DFT results

## oxygen interstitial near the heterointerface of an amorphous ZrO₂ film on amorphous Al₂O₃, z = 3.2 Å into a-ZrO₂ (z = 0 at interface 2), nearest bonded atoms 2 O at q = +2 and 3 Zr at q = -2
r2SCAN results
remark: one site in one model; the defect moves or rebonds away from this site; its depth differs with its charge; the same calculation in HSE06 missed its lab check
effective correlation energy U (charge 0): 0.58 eV
effective correlation energy U (charge -1): -0.11 eV

## near-interface V_Al, SiO₂ on the polar faces of Al₀.₂₅Ga₀.₇₅N, 0.6 Å into the Al0.25Ga0.75N from interface 1, the metal face, (0001), of Al0.25Ga0.75N against SiO2, at a site bonded to 3 N + 1 O
HISS results
remark: one site in one model; includes a wider rearrangement of the stack; the defect moves or rebonds away from this site; not converged with the cell's size; the same calculation in HSE06 missed its lab check
effective correlation energy U (charge +2): 0.62 eV

## O vacancy near the interface of nitrided SiO2 on 4H-SiC(11-20), a-SiO₂ side, 2.0 Å from interface 1, site with 2 Si nearest neighbors
r2SCAN results
remark: one site in one model; the same calculation in HSE06 missed its lab check
effective correlation energy U (charge +1): -1.20 eV

## oxygen interstitial near the heterointerface of an amorphous Al₂O₃ film on amorphous In₃GaZn₂O₈, 2.2 Å into amorphous Al₂O₃ from interface 1, bonded to 1 Al + 1 In + 1 O at charge +2 and to 2 Al + 1 In at charge -2
HSE06 results
remark: one site in one model; this method missed its lab check
effective correlation energy U (charge +1): 1.17 eV

## substitutional In on the As site near the In-terminated InAs(001) surface covered with HfO₂, IF 1, upper cation-terminated (001) InAs face against HfO₂, depth 8.2 Å in InAs, NN: 4 In
r2SCAN results
remark: one site in one model; includes a wider rearrangement of the stack; not converged with the cell's size; its depth differs with its charge; the same calculation in HSE06 missed its lab check
effective correlation energy U (charge +3): -0.13 eV

## a Si vacancy near the interface of SiO2 on Si(001) (model 3), 2.1 Å into the Si from interface 1, at a site bonded to 4 Si
r2SCAN results
remark: one site in one model; the defect moves or rebonds away from this site; includes a wider rearrangement of the stack; its rebonding leaves an atom further out short of a bond; the same calculation in HSE06 missed its lab check
effective correlation energy U (charge +1): 0.39 eV
effective correlation energy U (charge 0): 0.27 eV
effective correlation energy U (charge -1): 0.74 eV

## Si substituting for Hf near the a-HfO₂/a-InGaZn₄O₇ interface, a-HfO₂ side, 2.5 Å from interface 1, site with 7 O nearest neighbors
r2SCAN results
remark: one site in one model; includes a wider rearrangement of the stack; involves a charge at which the stack's own anions bond to each other; not converged with the cell's size; the same calculation in HSE06 missed its lab check
effective correlation energy U (charge +1): -0.16 eV

## interstitially incorporated O₂ molecule in amorphous gallium-zinc oxide (Ga:Zn molar ratio of 5:1), next to a void, where at charge 0 it settles as molecular O₂ in the triplet state, both O atoms lacking bonds to metal cations
r2SCAN results
remark: a learned potential made the glass; not checked against measurements, and a related check on crystals missed; one site in one model
effective correlation energy U: -0.04 eV